First-principles data

Compound & Space group & Theory & abs(C$_Q$) for Nb [MHz] & Highest zero-field quadrupole resonance frequency of the Nb nuclei [MHz] & Electric field gradient V$_{zz}$ at P [×10²¹ V/m²] & EFG asymmetry (P) \\
\hline
TiNbCP & P-3m1, trigonal & r2SCAN & 7.85 & 1.31 & -2.13 & 0.00 \\